Compound; Case; Theory; Remark; Result
the gas-phase reaction NbCl4(OiPr) → NbCl4 + OiPr; -; CCSD(T)//PBE0-D3(BJ); not checked against measurements; bond dissociation enthalpy at 298 K 344.0 kJ/mol
gas-phase reaction TiF2 → TiF + F; -; CCSD(T)//PBE0-D3(BJ); -; bond dissociation enthalpy at 298 K 631.9 kJ/mol
the gas-phase reaction BCl2(NMe2) → BCl2 + NMe2; -; CCSD(T)//PBE0-D3(BJ); not checked against measurements; bond dissociation enthalpy at 298 K 524.2 kJ/mol
gas-phase reaction Ti(MeCp)(NEtMe)3 → Ti(MeCp)(NEtMe)2 + NEtMe; -; r2SCAN-D4//PBE0-D3(BJ); not checked against measurements; bond dissociation enthalpy at 298 K 272.2 kJ/mol
gas-phase reaction SnH3 → SnH2 + H; -; PBE0-D3(BJ); -; "bond dissociation enthalpy at 298 K 204.4 kJ/mol; reaction entropy at 298 K and 1 bar 104 J/(mol K)"
the gas-phase reaction Sn(NMe2)3(OH) → Sn(NMe2)2(OH) + NMe2; -; ωB97M-V//PBE0-D3(BJ); not checked against measurements; "bond dissociation enthalpy at 298 K 237.2 kJ/mol; Gibbs energy of reaction at 298 K and 1 bar 180 kJ/mol; Gibbs energy of reaction at 500 K and 1 bar 139 kJ/mol; Gibbs energy of reaction at 700 K and 1 bar 99 kJ/mol"
gas-phase reaction ScCl3(thf) → ScCl3 + THF; thf: tetrahydrofuran; PBE0-D3(BJ); not checked against measurements; "bond dissociation enthalpy at 298 K 154.6 kJ/mol; reaction entropy at 298 K and 1 bar 154 J/(mol K)"
gas-phase reaction Si(allyl)(NMe2)3 → Si(NMe2)3 + allyl; -; CCSD(T)//PBE0-D3(BJ); "not checked against measurements; the program warned about an electronic state"; bond dissociation enthalpy at 298 K 322.9 kJ/mol
gas-phase reaction Li(dmamp) → Li + dmamp; dmamp: 1-dimethylamino-2-methyl-2-propoxo; ωB97M-V//PBE0-D3(BJ); not checked against measurements; "bond dissociation enthalpy at 298 K 415.3 kJ/mol; Gibbs energy of reaction at 298 K and 1 bar 374 kJ/mol; Gibbs energy of reaction at 500 K and 1 bar 346 kJ/mol; Gibbs energy of reaction at 700 K and 1 bar 318 kJ/mol"
the gas-phase reaction BaCl2 → BaCl + Cl; -; CCSD(T)//PBE0-D3(BJ); not checked against measurements; bond dissociation enthalpy at 298 K 473.4 kJ/mol
the gas-phase reaction TeMe(vinyl) → TeMe + vinyl; -; CCSD(T)//PBE0-D3(BJ); "not checked against measurements; spin-orbit coupling is treated only roughly"; bond dissociation enthalpy at 298 K 260.8 kJ/mol
the gas-phase reaction YCp3(CO) → YCp3 + CO; -; PBE0-D3(BJ); not checked against measurements; "bond dissociation enthalpy at 298 K 50.2 kJ/mol; reaction entropy at 298 K and 1 bar 141 J/(mol K)"
gas-phase reaction SnH2Me2 → SnH2Me + Me; -; CCSD(T)//PBE0-D3(BJ); -; bond dissociation enthalpy at 298 K 290.6 kJ/mol
gas-phase reaction Si(SiMe3)(OMe)3 → Si(OMe)3 + SiMe3; -; PBE0-D3(BJ); -; "bond dissociation enthalpy at 298 K 328.7 kJ/mol; reaction entropy at 298 K and 1 bar 178 J/(mol K)"
gas-phase reaction AlH2Et → AlH2 + Et; -; ωB97M(2)//PBE0-D3(BJ); not checked against measurements; bond dissociation enthalpy at 298 K 325.3 kJ/mol
the gas-phase reaction VCl3(OtBu) → VCl3 + OtBu; -; r2SCAN-D4//PBE0-D3(BJ); not checked against measurements; bond dissociation enthalpy at 298 K 351.1 kJ/mol